{"formula": "orthorhombic Pt2FeZr5(100) surface", "sg": "No. 55", "case": "10.7 Å thin film", "xc": "r2SCAN+rVV10", "electron work function [eV]": 3.18}
{"formula": "tetragonal Pd2TiZr(110) surface", "sg": "No. 123", "case": "13.0 Å thin film", "xc": "HSEsol", "electron work function [eV]": 3.90}
{"formula": "tetragonal Hf2CN(100) surface", "sg": "No. 129", "case": "8.0 Å thin film", "xc": "r2SCAN", "electron work function [eV]": 3.06}
{"formula": "tetragonal CoIrTi4(101) surface", "sg": "No. 123", "case": "11.5 Å thin film", "xc": "r2SCAN+rVV10", "electron work function [eV]": 3.28}
{"formula": "AgZnGa", "sg": "I4mm", "case": "(110) surface, 12.2 Å film", "xc": "r2SCAN", "electron work function [eV]": 4.29}
{"formula": "monoclinic SnTaZr2Se8", "sg": "No. 6", "case": "two-dimensional crystal, 1 ML", "xc": "HISS", "electron work function [eV]": 5.53}
{"formula": "In2La6Sb", "case": "(10-10)-oriented film, thickness ≈ 8 Å, indices referred to the ordered cell, Al substituted for the outermost In", "xc": "r2SCAN", "electron work function [eV]": 2.98}
{"formula": "tungsten monoboride", "case": "(100)-oriented film, thickness t ≈ 10 Å", "xc": "HSE06", "electron work function [eV]": 4.75}
{"formula": "Zr4CSb2As", "case": "(11-20)-oriented film, roughly 7 Å in thickness, outermost Sb sites occupied by Bi", "xc": "HSE06", "electron work function [eV]": 3.99}
{"formula": "trigonal GaCo3Fe2(10-10) surface", "sg": "No. 164", "case": "3.4 Å thin film", "xc": "r2SCAN+rVV10", "electron work function [eV]": 4.35}
{"formula": "cubic MnMoNbTa(110) surface", "sg": "No. 216", "case": "4.4 Å thin film", "xc": "r2SCAN", "electron work function [eV]": 4.39}
{"formula": "Sn4Zn2Sr3", "case": "(110)-oriented film, thickness ≈ 9 Å, indices referred to the ordered cell, Pb substituted for the outermost Sn", "xc": "r2SCAN", "electron work function [eV]": 3.19}
{"formula": "trigonal La2GdO3(10-10) surface", "sg": "No. 164", "case": "12.2 Å thin film", "xc": "PBEsol", "electron work function [eV]": 2.96}
{"formula": "rhombohedral VTiZr2N4(11-20) surface", "sg": "No. 160", "case": "7.7 Å thin film", "xc": "r2SCAN+D3(BJ)-ATM", "electron work function [eV]": 3.02}
{"formula": "V2Mo", "case": "(110) film, about 11 Å thick, with Ge for the outermost V", "xc": "BEEF-vdW", "electron work function [eV]": 4.37}
{"formula": "trigonal TiLiRb2Cl6(10-10) surface", "sg": "No. 164", "case": "6.0 Å thin film", "xc": "SOGGA", "electron work function [eV]": 3.24}